- alpha-cristobalite SiO2 (101) surface carrying 4.9 × 10¹⁴ single silanols/cm², band of the O-H stretch of OH bonded to Hf and Si (one mode per cell) at the reacting site before the step Hf-O-H* + TiCl4 → Hf-O-TiCl3* + HCl (earlier: HfCl4 binds at O-H and loses Cl as HCl, then H2O replaces the grafted group's Cl with OH, releasing HCl (three times)), slab model with a cell area of 1.6 nm²: rev-vdW-DF2 ⟨d⟩ of the stretching bonds 0.979 Å